Q: What does r2SCAN give for the Zn_In–v_O complex in cubic In2O3 (q = +1, 6-fold coordinated In site, host In–O bond lengths 2.13–2.23 Å) (remark: such values missed their lab check)?
A: The O 1s XPS binding energy shift from the pristine host (initial-state approximation, one atom 3.6 Å away from the defect center) is 0.79 eV, the O 1s XPS binding energy shift from the pristine host (initial-state approximation, one atom 3.7 Å away from the defect center) is 0.89 eV and the O 1s XPS binding energy shift from the pristine host (initial-state approximation, one atom 5.2 Å away from the defect center) is 0.55 eV.

Q: What does r2SCAN give for a vacancy of N in Si2N2O in Cmc21 (charge +1) (remark: such values missed their lab check)?
A: The initial-state O 1s ΔBE referenced to the defect-free host (1 atom, distance to defect center 2.6 Å, algebraic minimum over 2 nonequivalent sites at that distance) is 0.96 eV, the initial-state ΔE_B(O 1s) w.r.t. perfect crystal (avg. of 2 atoms at r = 2.6 Å from defect center, higher-valued of 2 site types at this r) is 1.12 eV, the N 1s XPS binding energy shift from the pristine host (initial-state approximation, one atom 2.7 Å away from the defect center) is 1.06 eV, the initial-state N 1s BE shift vs. pristine bulk (2-atom average, 2.8 Å from defect center, 3rd highest value of 3 site types there) is 0.89 eV, the N 1s BE shift vs. defect-free bulk in the initial-state approximation (single atom 2.8 Å from the defect centre, 2nd highest in value of 3 environments at this distance) is 0.93 eV and the initial-state N 1s core-level binding energy shift relative to pristine bulk, averaged over 2 atoms at 2.8 Å from the defect center (highest value among 3 inequivalent site types at that distance) is 1.04 eV.